orthorhombic Ba₂InGa₃ (space group Fmmm, no. 69) / r2SCAN / unscreened plasma energy of the conduction electrons: 2.79 eV / minimum Drude plasma frequency over polarization directions: 1.61 eV / energy of the lowest plasmon mode: 10.18 eV / absorptance averaged over the solar spectrum in the opaque limit: 53 % / visible light transmission (VLT) through a 10 nm film: 47 % / hyperbolic bandwidth: 0.00 eV